Simulation summary

Task: estimate the rev-vdW-DF2//r2SCAN+rVV10 result for tetrakis(dimethylamido)hafnium adsorbed on a full inhibitor layer of butanethiol (bound by BuSH → C4H9S* + H*; 3.6 per nm²) on bare CoSi₂(111) slab with a Si-Co-Si top trilayer (1.10 nm² cell) (remark: not checked against measurements).
Answer: molecular adsorption energy (negative if bound) -0.73 eV

Q: What does r2SCAN+rVV10 give for tricarbonyl(trimethylenemethane)ruthenium adsorbed on bare rhodium(111) (0.99 nm² cell) (remark: r2SCAN+rVV10's magnetism here may be an artefact)?
A: The molecular adsorption energy (negative if bound) is -3.42 eV.

Q: What does rev-vdW-DF2//r2SCAN+rVV10 give for H2 adsorbed on a full inhibitor layer of trimethoxy(phenyl)silane (bound by SiPh(OMe)3 → SiC9H13O3* + ½ H2; 1.3 per nm²) on bare Mo(110) (1.54 nm² cell) (remark: r2SCAN+rVV10 missed its lab check on layers' densities and losses)?
A: The molecular adsorption energy (negative if bound) is -0.27 eV.

Task: estimate the optB88-vdW//r2SCAN+rVV10 result for bis(acetylacetonato)dioxomolybdenum adsorbed on a full inhibitor layer of acetylacetone (enol) (bound by Hacac → C5H7O2* + ½ H2; 2.7 per nm²), less one molecule per cell, on bare tungsten(110) (1.48 nm² cell) (remark: not checked against measurements).
Answer: molecular adsorption energy (negative if bound) -4.25 eV

Q: What does optB88-vdW//r2SCAN+rVV10 give for tricarbonyl(trimethylenemethane)ruthenium adsorbed on a full inhibitor layer of 1-hexene (bound by BuCHCH2 → C6H11* + ½ H2; 2.7 per nm²) on bare copper(111) (1.48 nm² cell) (remark: not checked against measurements)?
A: The molecular adsorption energy (negative if bound) is -0.91 eV.

Task: estimate the r2SCAN+rVV10 result for Si(NCO)4 adsorbed on bare Ru(0001) (1.01 nm² cell).
Answer: molecular adsorption energy (negative if bound) -2.86 eV

Q: What does HSE06-D3(BJ)//r2SCAN+rVV10 give for MoCl5 adsorbed on a full inhibitor layer of (dimethylamino)trimethylsilane (bound by SiMe3(NMe2) + H* → SiC3H9* + C2H7N; 3.3 per nm²), less one molecule per cell, on Si₀.₅Ge₀.₅(100) with OH on each dimer's Si and H on its Ge, on alternate sides of the row (1.22 nm² cell) (remark: not checked against measurements; an electron may have moved between the precursor and the surface; its electronic state is in doubt; one random arrangement of the alloy)?
A: The molecular adsorption energy (negative if bound) is -1.13 eV.

Q: What does ωB97M-V//r2SCAN+rVV10 give for tricarbonyl(trimethylenemethane)ruthenium adsorbed on (101) face of α-cristobalite (SiO₂) bearing 4.9 single silanol groups per square nanometer (1.63 nm² cell) (remark: not checked against measurements)?
A: The molecular adsorption energy (negative if bound) is -0.59 eV.

Q: What does ωB97M-V//r2SCAN+rVV10 give for (cyclopentadienyl)tris(dimethylamido)zirconium adsorbed on a full inhibitor layer of butanethiol (bound by BuSH + OH* → C4H9S* + H2O; 3.3 per nm²) on amorphous HfO₂ surface with an OH density of 6.7 nm⁻² (1.19 nm² cell) (remark: not checked against measurements; one patch of a glass that a learned potential made)?
A: The molecular adsorption energy (negative if bound) is -1.00 eV.

Task: estimate the RPBE//r2SCAN+rVV10 result for bis(N,N'-diisopropylacetamidinato)manganese adsorbed on bare (100) face of TiN (1.78 nm² cell) (remark: not checked against measurements).
Answer: molecular adsorption energy (negative if bound) 1.92 eV

Q: What does HSE06-D3(BJ)//r2SCAN+rVV10 give for (1-ethyl-1,4-cyclohexadiene)(ethylbenzene)ruthenium adsorbed on amorphous Al₂O₃ with a surface F density of 7.2 nm⁻² (1.11 nm² cell) (remark: not checked against measurements; one patch of a glass that a learned potential made; the slab has a lower form)?
A: The molecular adsorption energy (negative if bound) is -1.57 eV.

Q: What does r2SCAN+rVV10 give for tetrakis(dimethylamido)hafnium adsorbed on a full inhibitor layer of acetylacetone (enol) (bound by Hacac + OH* → C5H7O2* + H2O; 2.8 per nm²), less one molecule per cell, on OH-covered Cu₂O(100) (5.6 bridging OH per nm²), a model for native Cu oxide (1.43 nm² cell) (remark: not checked against measurements)?
A: The molecular adsorption energy (negative if bound) is -1.03 eV.

Task: estimate the optB88-vdW//r2SCAN+rVV10 result for dicarbonyl(cyclopentadienyl)cobalt adsorbed on bare cobalt(0001) (0.84 nm² cell) (remark: not checked against measurements).
Answer: molecular adsorption energy (negative if bound) -2.44 eV

Q: What does optB88-vdW//r2SCAN+rVV10 give for tricarbonyl(trimethylenemethane)ruthenium adsorbed on a full inhibitor layer of ethanol (bound by EtOH + OH* → C2H5O* + H2O; 5.7 per nm²) on native cobalt oxide, modelled as wurtzite CoO(0001) with 5.7 bridging OH/nm² (1.40 nm² cell) (remark: not checked against measurements; this method nearly closes the oxide's gap)?
A: The molecular adsorption energy (negative if bound) is -0.50 eV.

Q: What does r2SCAN+rVV10 give for tricarbonyl(trimethylenemethane)ruthenium adsorbed on a full inhibitor layer of aniline (bound by aniline + OH* → C6H6N* + H2O; 2.7 per nm²) on amorphous MoO3 with 4.1 OH per nm² (a model of molybdenum's native oxide) (1.46 nm² cell) (remark: not checked against measurements; one patch of a glass that a learned potential made)?
A: The molecular adsorption energy (negative if bound) is -0.78 eV.

Task: estimate the HSE06-D3(BJ)//r2SCAN+rVV10 result for bis(ethylcyclopentadienyl)ruthenium adsorbed on a full inhibitor layer of phenol (bound by phenol → C6H5O* + H*; 1.7 per nm²) on amorphous Si3N4 with 4.3 NH2 and 4.3 NH per nm² (1.16 nm² cell) (remark: not checked against measurements; one patch of a glass that a learned potential made; the slab has a lower form).
Answer: molecular adsorption energy (negative if bound) -1.20 eV

Task: estimate the optB88-vdW//r2SCAN+rVV10 result for MoO2Cl2 adsorbed on a full inhibitor layer of butanethiol (bound by BuSH → C4H9S* + ½ H2; 5.7 per nm²), less one molecule per cell, on bare iridium(111) (1.59 nm² cell) (remark: not checked against measurements; the adsorbed precursor is ionized, so this holds only at about one per cell).
Answer: molecular adsorption energy (negative if bound) -1.11 eV

Task: estimate the HSE06-D3(BJ)//r2SCAN+rVV10 result for MoCl5 adsorbed on a full inhibitor layer of butanethiol (bound by BuSH + NH2* → C4H9S* + NH3; 3.4 per nm²), less one molecule per cell, on (2×1)-reconstructed Si(100) with each dimer capped by one NH₂ and one H (NH₂ groups all on the same side of the row) (1.18 nm² cell) (remark: not checked against measurements).
Answer: molecular adsorption energy (negative if bound) -1.26 eV

Task: estimate the HSE06-D3(BJ)//r2SCAN+rVV10 result for MoO2Cl2 adsorbed on a full inhibitor layer of butylphosphonic acid (bound by BuPO3H2 + OH* → PC4H10O3* + H2O; 1.4 per nm²), less one molecule per cell, on a-WO₃ surface (4.1 OH nm⁻²) representing the native oxide of tungsten (1.46 nm² cell) (remark: not checked against measurements; one patch of a glass that a learned potential made).
Answer: molecular adsorption energy (negative if bound) -0.95 eV

Task: estimate the rev-vdW-DF2//r2SCAN+rVV10 result for H2O adsorbed on a full inhibitor layer of pyridine (bound by pyridine → C5H4N* + H*; 3.8 per nm²) on bare TiSi₂(001) in the C54 phase (1.57 nm² cell) (remark: r2SCAN+rVV10 missed its lab check on layers' densities and losses; the slab has a lower form).
Answer: molecular adsorption energy (negative if bound) -0.40 eV

Q: What does r2SCAN+rVV10 give for dicarbonyl(methylcyclopentadienyl)(nitrosyl)molybdenum adsorbed on amorphous Ta2O5 with 4.7 OH per nm² (1.27 nm² cell) (remark: not checked against measurements; one patch of a glass that a learned potential made; the slab has a lower form)?
A: The molecular adsorption energy (negative if bound) is -1.30 eV.

Task: estimate the rev-vdW-DF2//r2SCAN+rVV10 result for (2,4-dimethylpentadienyl)(ethylcyclopentadienyl)ruthenium adsorbed on hydroxylated m-ZrO₂(1̄11) with 4.5 bridging OH/nm² (1.33 nm² cell) (remark: not checked against measurements).
Answer: molecular adsorption energy (negative if bound) -0.84 eV

Q: What does rev-vdW-DF2//r2SCAN+rVV10 give for tricarbonyl(trimethylenemethane)ruthenium adsorbed on bare (100) face of TiC (1.21 nm² cell) (remark: not checked against measurements; a lower, reacted state exists)?
A: The molecular adsorption energy (negative if bound) is -1.47 eV.

Q: What does rev-vdW-DF2//r2SCAN+rVV10 give for bis(ethylcyclopentadienyl)ruthenium adsorbed on a full inhibitor layer of butanethiol (bound by BuSH + OH* → C4H9S* + H2O; 3.8 per nm²) on non-crystalline RuO₂ skin on Ru(0001) carrying 3.8 OH groups per nm² (native oxide of ruthenium, modelled) (1.57 nm² cell) (remark: not checked against measurements; its electronic state is in doubt; one patch of a glass that a learned potential made)?
A: The molecular adsorption energy (negative if bound) is -0.60 eV.